Calculated properties

Q: What does PBE0-D3(BJ)/SMD//B3LYP-D4 with no outer waters and a literature proton hydration energy give for the aqueous half-reaction [Cu(C3H10N2)(H2O)3]²⁺ + e⁻ ⇌ [Cu(C3H10N2)(H2O)]⁺ + 2 H2O (ligand, in any protonation state: 1,3-diaminopropane) (remark: the same calculation in ωB97M-V/SMD missed its lab check; the method's mean absolute error on like measurements is 0.38 V; a structure keeps a stray imaginary mode)?
A: The E° vs SHE is 0.15 V.

Q: What does r2SCAN-D4/SMD//B3LYP-D4 with no outer waters and a literature proton hydration energy give for the aqueous half-reaction [WO2(OH)2(H2O)2] + e⁻ ⇌ [WO(OH)4(H2O)]⁻ (remark: the same calculation in ωB97M-V/SMD missed its lab check; the method's mean absolute error on like measurements is 0.26 V)?
A: The E° vs SHE is -1.08 V.

Task: estimate the ωB97M-V/SMD//B3LYP-D4 with no outer waters result for the reduction half-reaction [Co(OH)2(H2O)4]⁺ + H⁺ + e⁻ ⇌ [Co(OH)(H2O)5]⁺ in aqueous solution (remark: this method missed its lab check; the method's mean absolute error on like measurements is 0.49 V).
Answer: E° vs SHE 1.93 V

Task: estimate the ωB97M-V/SMD//B3LYP-D4 with 12 explicit outer waters result for the aqueous half-reaction [Cu(C2O4)(H2O)4] + e⁻ ⇌ [Cu(C2O4)(H2O)]⁻ + 3 H2O (ligand, in any protonation state: oxalate) (remark: the method's mean absolute error on like measurements is 0.19 V).
Answer: E° vs SHE -0.22 V